DFT results

According to rev-vdW-DF2, CsLiCl₂ (space group #129) has a ΔHf of -2.08 eV atom⁻¹.
According to r2SCAN+SOC, CaGe₂Al₂ (space group #129) has a ΔHf of -0.27 eV atom⁻¹.